First-principles data

Formula, Space group, Case, Theory, Remark, Result
Na3YO3, Pm-3m, on the lattice of Na3LaO3, r2SCAN0, -, computed smallest direct gap 3.890 eV
CuAlSTe, Cc, +3% biaxial strain in the (001) plane, DFT (PBEsol), doubtful, mean electronic relative permittivity 8.880; long-wavelength refractive index (mean over directions) 2.980
Ti₆Mn₃TlSn₂, Cmmm, -, PET-OMat-S (machine-learned potential), -, volume 16.6 Å³/atom
Na2RuBr6, R-3, -, DFT (PBEsol), -, density of states within about 0.2 eV of the Fermi level 0.586 states/eV per atom; spin polarisation near the Fermi level -99.51 %; largest spin moment on one atom 1.449 μB
beta-tellurium trioxide, -, +3% uniaxial strain parallel to [0001], DFT (r2SCAN), without LO-TO splitting, highest zone-center phonon frequency 826 cm-1
TiMoGe, I4/mmm, -, r2SCAN-L, doubtful: it includes the strain energy of another functional's geometry, formation energy -0.40 eV/atom
CsCdBi, P4/nmm, -, PET-MAD-S 1.6 (machine-learned potential), -, bulk modulus 16 GPa
CaZnSn, P4/nmm, -, DFT (r2SCAN), -, "resistivity times mean free path, ρλ (along c) 125.5 10⁻¹⁶ Ω m²"
V₃TaN, Pm3̄m, -, DFT (PBEsol), -, volume 12.4 Å³/atom
Mg₄GeS₅, I4, -, DFT (r2SCAN), -, volume 18.2 Å³/atom
BeZn4Se5, I-4m2, -, SOGGA, -, formation energy -0.63 eV/atom
ordered In₀.₂₅Ga₀.₇₅P, P3m1, -, revTPSS, doubtful: it includes the strain energy of another functional's geometry, formation energy -0.29 eV/atom